First-principles data

Crystal  Case  Functional  Remark  Quadrupole coupling C_Q of ¹⁷O [MHz]
amorphous form of InGaZnO₄  O atom (bonded to 1 In, 1 Ga and 1 Zn; 3.63 Å from the defect) at interstitial H (charge -1; as a hydroxyl; nearest metals Zn at 2.4 Å, Zn at 2.4 Å, Zn at 2.4 Å, Zn at 2.9 Å and Zn at 3.0 Å)  HSE06 on r²SCAN geometries  such values missed their lab check; a learned potential made the glass; metals trap two of the electrons, and in HSE06 such forms are almost never as stable as charge +1; includes a lasting rearrangement of the glass  -4.49